a-SiO2 with an OH site density of 4.1 sites/nm², reaction O-H* + Ru(tmm)(CO)3 → O-Ru(CO)3(tmm·H)* (Ru(tmm)(CO)3 = tricarbonyl(trimethylenemethane)ruthenium) at a full inhibitor layer of methanesulfonic acid (bound by MeSO3H + OH* → CH3SO3* + H2O; 3.4 per nm²), less one molecule per cell,, 10 Pa gas pressure, 1.45 nm² cell; transition-state theory on rev-vdW-DF2//r2SCAN+rVV10 (remark: not checked against measurements; from a constrained structure, not a true saddle; one patch of a glass that a learned potential made; the product can fall back, so it assumes a further step that takes 1 s; the slab has a lower form; with estimated vibrations); log10 of the net rate per site in s⁻¹ at 150 °C, ignoring competing reactions -16.9; log10 of the net rate per site in s⁻¹ at 250 °C, ignoring competing reactions -16.4; log10 of the net rate per site in s⁻¹ at 350 °C, ignoring competing reactions -16.1